Computed values

## MoHgO₄ (space group C2/c), element: O
r2SCAN+U results
surface V_O formation energy: 2.69 eV

## TiNi₂Si₂O₈ (space group P2₁), element: O, u: Ti 3
r2SCAN+U with 3 eV on Ti results
surface V_O formation energy: 3.15 eV

## RbCa3FeTa3O13 (space group P21), element: O
r2SCAN results
surface V_O formation energy: 1.65 eV

## W₃NiCs₂O₁₂ (space group R32), element: O
r2SCAN results
surface V_O formation energy: -0.10 eV

## V₂MnO₇ (space group Cc), element: O
r2SCAN+U results
surface V_O formation energy: -0.30 eV

## TaVSiO7 (space group P213), element: O
r2SCAN results
surface V_O formation energy: 3.11 eV

## V₂CuO₆ (space group C2/c), element: O
r2SCAN+U results
surface V_O formation energy: 1.28 eV

## V₂O₅ (space group P2₁2₁2₁), element: O
r2SCAN+U results
surface V_O formation energy: 2.86 eV

## α-W₂HfO₈
r2SCAN results
surface V_O formation energy: 4.55 eV

## FeBiO₄ (space group Pmc2₁)
r2SCAN+U results
surface V_O formation energy: 0.78 eV

## VCoZnO₄ (space group Imma), element: O
r2SCAN+U results
surface V_O formation energy: 3.36 eV